Simulation summary

Calculations on an O atom (neighbours Ga at 1.88 Å (which has 4 O), Ga at 1.93 Å (4 O), In at 2.31 Å (6 O); 2.22 Å from the defect) at an O vacancy (charge +2; the missing O was bonded to 1 Ga and 2 Zn; nearest metals Ga at 2.2 Å, Zn at 2.4 Å, Zn at 2.6 Å, Ga at 3.2 Å and Ga at 3.5 Å) in amorphous multicomponent oxide with In, Ga and Zn cations in a mole ratio of 1:4:1 with r2SCAN ΔSCF (remark: not checked against measurements; a learned potential made the glass; includes a lasting rearrangement of the glass; without the cell's charged background, about 0.2 eV higher per unit of positive charge) yield a core-level O 1s binding-energy shift (relative to its element's mean in the defect-free film) of 0.02 eV. Calculations on an O atom (neighbours Zn at 1.93 Å (which has 4 O), Zn at 1.95 Å (4 O), Zn at 1.99 Å (4 O), Zn at 2.04 Å (3 O); 2.34 Å from the defect) at an O vacancy holding one H (charge -1; as H on metal; the missing O was bonded to 1 In and 3 Zn; nearest metals Zn at 1.6 Å, Zn at 1.9 Å, In at 2.1 Å, Zn at 2.5 Å and Zn at 3.1 Å) in a-In-Zn-O (cation ratio In:Zn = 1:5) with r2SCAN ΔSCF (remark: not checked against measurements; a learned potential made the glass; it may ionize in a larger cell; metals trap two of the electrons, and in HSE06 such forms are almost never as stable as charge +1; without the cell's charged background, about 0.2 eV higher per unit of positive charge) yield a core-level O 1s binding-energy shift (relative to its element's mean in the defect-free film) of -0.03 eV. Calculations on an O atom (neighbours Ga at 1.83 Å (which has 4 O), Ga at 1.92 Å (5 O), In at 2.14 Å (5 O); 2.6 Å from the defect) at an O vacancy holding one H (charge +1; as H on metal; the missing O was bonded to 1 In and 2 Ga; nearest metals Ga at 2.0 Å, In at 2.1 Å, Ga at 3.0 Å, Ga at 3.1 Å and Ga at 3.6 Å) in amorphous In-Ga oxide (In:Ga = 1:5) with r2SCAN ΔSCF (remark: not checked against measurements; a learned potential made the glass; without the cell's charged background, about 0.2 eV higher per unit of positive charge) yield a core-level O 1s binding-energy shift (relative to its element's mean in the defect-free film) of 0.49 eV. Calculations on an O atom (bonded to C and Si) of intact adsorbed Si(OEt)4 on hydroxylated monoclinic ZrO2(-111), with 4.5 bridging OH per nm² (coverage 0.75 per nm²) with PBEsol ΔSCF on r2SCAN+rVV10 geometries (remark: not checked against measurements; a bond of the surface opens) yield a core-level O 1s binding-energy shift (relative to O bonded to C and Si in gaseous Si(OEt)4) of -0.78 eV. Calculations on Si on Hf's site next to Si on Hf's site in HfSiO4 (space group I41/amd) (charge -2, atom: O with 2 Si at 1.59 to 1.62 Å, 1.6 Å from the defect) with r2SCAN ΔSCF (remark: such values missed their lab check) yield a core-level O 1s binding-energy shift (relative to the perfect crystal) of -0.40 eV, an initial-state part of the O 1s shift (relative to the perfect crystal) of -0.79 eV and a final-state (screening) part of the O 1s shift (relative to the perfect crystal) of 0.39 eV. Calculations on Te on O's site in monoclinic HfO2 (space group P21/c) (charge +2, on the O site with 3 Hf at 2.04 to 2.14 Å, atom: O with 3 Hf at 2.09 to 2.26 Å and 1 Te at 2.21 Å, 2.2 Å from the defect) with PBEsol ΔSCF on r2SCAN geometries (remark: such values missed their lab check) yield a core-level O 1s binding-energy shift (relative to the same site in the perfect crystal) of 0.67 eV and a core-level O 1s binding-energy shift (relative to the mean over O's sites in the perfect crystal) of 0.43 eV. Calculations on an O atom (bonded to 1 Sn at 1.92 Å, 1 Ga at 1.92 Å and 1 In at 2.07 Å; bonded to the added Sn; 2.3 Å into the amorphous InGa3Zn2O8 from the interface) at Sn on Ga's site with added H (charge +2; 2.3 Å into the amorphous InGa3Zn2O8 from the interface) in a stack of amorphous HfO2 on amorphous InGa3Zn2O8 with HSE06 ΔSCF (remark: atoms' shifts narrowly missed their lab check; one small model of the interface; includes a wider rearrangement of the stack; atoms move off their sites) yield a core-level O 1s binding-energy shift (relative to the mean line inside the amorphous InGa3Zn2O8 without the defect) of -0.04 eV. With HSE06 ΔSCF on r2SCAN+rVV10 geometries, we obtain for an O atom (bonded to C and Al, and to Si of the surface) of intact adsorbed AlMe2(OiPr) on F–Si(100)(2×1) with one Si–F bond per dimer atom (coverage 0.85 per nm²) (remark: not checked against measurements; at best metastable, as a reacted form is lower) a core-level O 1s binding-energy shift (relative to O bonded to C and Al in gaseous AlMe2(OiPr)) of 2.18 eV. With PBEsol ΔSCF on r2SCAN geometries, we obtain for N-site O paired with Al-site Y (O_N–Y_Al) in wurtzite AlN (space group P6₃mc) (charge +1, atom: O with 3 Al at 1.89 to 1.92 Å and 1 Y at 2.19 Å, part of the defect) (remark: such values missed their lab check) a core-level O 1s binding-energy shift (relative to O on N's site at charge +1) of -0.37 eV. With PBEsol ΔSCF on r2SCAN geometries, we obtain for Mg-site vanadium in periclase (MgO) (charge +3, atom: O with 1 V at 1.90 Å and 5 Mg at 2.16 to 2.40 Å, 1.9 Å from the defect) (remark: such values missed their lab check; less sure, as charge may have moved towards the hole) a core-level O 1s binding-energy shift (relative to the perfect crystal) of 1.80 eV. With HSE06 ΔSCF on r2SCAN+rVV10 geometries, we obtain for an O atom (bonded to O and 2 Ti of the surface) of adsorbed atomic O on bare (101) surface of anatase TiO₂ (coverage 0.86 per nm²) (remark: not checked against measurements) a core-level O 1s binding-energy shift (relative to O bonded to 2 H in gaseous H2O) of -1.75 eV. Calculations on an O atom (bonded to 3 Al at 1.79 to 1.83 Å; 3.2 Å from the defect's centre; 2.9 Å into the amorphous Al2O3 from the interface at the Ga face (0001) of Al0.25Ga0.75N) at a Ga dangling bond (backed by three N) with added F (charge 0; 0.2 Å into the Al0.25Ga0.75N from the interface at the Ga face (0001) of Al0.25Ga0.75N) in a stack of Al₂O₃ on (0001) Al₀.₂₅Ga₀.₇₅N with HSE06 ΔSCF (remark: atoms' shifts narrowly missed their lab check; one small model of the interface; the glass has partly ordered) yield a core-level O 1s binding-energy shift (relative to the mean line inside the amorphous Al2O3 without the defect) of 0.03 eV. With LAK ΔSCF on r2SCAN geometries, we obtain for an O atom (neighbours Ga at 1.89 Å (which has 4 O), In at 2.16 Å (4 O), In at 2.30 Å (5 O), In at 2.39 Å (5 O); 2.77 Å from the defect) at interstitial H (charge -1; as H on metal; nearest metals Zn at 1.6 Å, In at 2.0 Å, In at 3.3 Å, In at 3.3 Å and Zn at 3.4 Å) in amorphous multicomponent oxide with In, Ga and Zn cations in a mole ratio of 5:1:6 (remark: not checked against measurements; a learned potential made the glass; usually not the lowest form at this charge; without the cell's charged background, about 0.2 eV higher per unit of positive charge) a core-level O 1s binding-energy shift (relative to its element's mean in the defect-free film) of 0.20 eV. Calculations on Be on Si's site next to interstitial O in 4H-SiC (space group P63mc) (4H polytype, charge 0, on the Si site with 4 C at 1.89 to 1.90 Å, atom: O with 1 Be at 1.50 Å and 2 C at 1.58 Å, part of the defect) with PBEsol ΔSCF on r2SCAN geometries (remark: such values missed their lab check) yield a core-level O 1s binding-energy shift (relative to O on C's site at charge +2) of -1.46 eV. Calculations on an O atom (neighbours In at 2.09 Å (which has 5 O), In at 2.14 Å (6 O), In at 2.20 Å (6 O), In at 2.31 Å (6 O)) in a-In-Ga-O (cation ratio In:Ga = 3:1) (defect-free, quenched sample 8) with r2SCAN ΔSCF (remark: not checked against measurements; a learned potential made the glass) yield a core-level O 1s binding-energy shift (relative to its element's mean in the defect-free film) of 0.07 eV. With HSE06 ΔSCF, we obtain for an O atom (bonded to 4 Hf at 2.11 to 2.53 Å; 4.5 Å from the defect's centre; 3.4 Å into the amorphous HfO2 from the other interface) at an O vacancy (charge +2; 4.1 Å into the amorphous HfO2 from the interface) in a stack of a-HfO₂/a-Al₂O₃ stack (remark: atoms' shifts narrowly missed their lab check; one small model of the interface) a core-level O 1s binding-energy shift (relative to the same atom without the defect) of 0.35 eV. With HSE06 ΔSCF, we obtain for an O atom (bonded to 1 N at 1.47 Å, 1 Ga at 1.93 Å and 1 In at 2.25 Å; bonded to the added N; 1.6 Å into the amorphous InGaZnO4 from the interface) at an O vacancy with added N (charge +1; 0.3 Å into the amorphous InGaZnO4 from the interface) in a stack of a-SiO₂/a-InGaZnO₄ stack (remark: atoms' shifts narrowly missed their lab check; one small model of the interface; includes a wider rearrangement of the stack) a core-level O 1s binding-energy shift (relative to the same atom without the defect) of 1.84 eV. Calculations on an O atom (in CHO2; bonded to C, and to In of the surface; accepting an H bond from O; one of 2 alike) of reacted HCOOH (split into CHO2 (on In) and H (on O)) on surface-hydroxylated bixbyite-structured In₂O₃(111) bearing 3.4 bridge-bonded OH per nm² (coverage 0.56 per nm²) with PBEsol ΔSCF on r2SCAN+rVV10 geometries (remark: not checked against measurements; other products may be lower) yield a core-level O 1s binding-energy shift (relative to O bonded to C in gaseous HCOOH) of -2.37 eV. Calculations on an O atom (in C4CoO4; bonded to C; O-C 1.14 Å; one of 2 alike) of reacted Co2(CO)8 (split into 2 × C4CoO4 (on Cu)) on pristine Cu(111) (coverage 1.14 per nm²) with PBEsol ΔSCF on r2SCAN+rVV10 geometries (remark: not checked against measurements; other products may be lower; a charge-transfer final state, so the main line may lie higher) yield a core-level O 1s binding-energy shift (relative to O bonded to C in gaseous Co2(CO)8, a mean over 6 such atoms, after adding the adsorbate-free surface's work function) of -1.99 eV. With r2SCAN ΔSCF on HSE06 geometries, we obtain for an O atom (bonded to 3 Al at 1.79 to 1.85 Å; 2.5 Å from the defect's centre; 5.3 Å into the amorphous Al2O3 from the other interface) at an O vacancy (charge 0; 5.2 Å into the amorphous Al2O3 from the interface) in a stack of amorphous Al2O3 on amorphous In3GaZn2O8 (remark: atoms' shifts narrowly missed their lab check; one small model of the interface) a core-level O 1s binding-energy shift (relative to the mean line inside the amorphous Al2O3 without the defect) of 0.04 eV. With HSE06 ΔSCF, we obtain for an O atom (bonded to 2 Si at 1.64 Å with an angle of 166°; 2.2 Å from the defect's centre; 0.4 Å into the amorphous Si4O5N2 from the interface) at an N vacancy (charge 0; spin moment 1 μB; 0.4 Å into the amorphous Si4O5N2 from the interface) in a stack of Si₄O₅N₂-on-silicon system with (001) substrate orientation (remark: atoms' shifts narrowly missed their lab check; one small model of the interface; the mean of any spin-split line) a core-level O 1s binding-energy shift (relative to the mean line inside the amorphous Si4O5N2 without the defect) of -0.66 eV. With PBEsol ΔSCF on HSE06 geometries, we obtain for an O atom (bonded to 2 Si at 1.64 Å with an angle of 123°; 5.3 Å from the defect's centre; 3.8 Å into the amorphous SiO2 from the interface) at interstitial H (charge +1; at the interface) in a stack of model of the nitrided SiO₂–4H-SiC(11-20) interface (remark: atoms' shifts narrowly missed their lab check; one small model of the interface) a core-level O 1s binding-energy shift (relative to the mean line inside the amorphous SiO2 without the defect) of 0.45 eV, an initial-state part of the O 1s shift (relative to the mean line inside the amorphous SiO2 without the defect) of 0.47 eV and a final-state (screening) part of the O 1s shift (relative to the mean line inside the amorphous SiO2 without the defect) of -0.02 eV. Calculations on the O atom (of those within 4 Å) whose 1s level changes most at an O vacancy holding two H (charge 0) in Ga₂O₃ (amorphous) with LAK ΔSCF on r2SCAN geometries (remark: not checked against measurements; a learned potential made the glass) yield a core-level O 1s binding-energy shift (relative to its element's mean in the defect-free film, mean over 8 sites) of -0.22 eV, a core-level O 1s binding-energy shift (relative to its element's mean in the defect-free film, lowest of 8 sites) of -0.92 eV, a core-level O 1s binding-energy shift (relative to its element's mean in the defect-free film, highest of 8 sites) of 0.97 eV and a scatter (1σ) of the core-level O 1s binding-energy shift (over 8 sites) of 0.62 eV. Calculations on an O atom (bonded to 1 H at 1.00 Å and 2 Al at 1.85 to 1.92 Å; bonded to the added H; 2.6 Å into the amorphous Al2O3 from the interface) at an O vacancy with added 2 H (charge +2; 1.8 Å into the amorphous Al2O3 from the interface) in a stack of a-Al₂O₃/a-SiO₂ stack with HSE06 ΔSCF (remark: atoms' shifts narrowly missed their lab check; one small model of the interface; includes a wider rearrangement of the stack) yield a core-level O 1s binding-energy shift (relative to the mean line inside the amorphous Al2O3 without the defect) of 2.18 eV.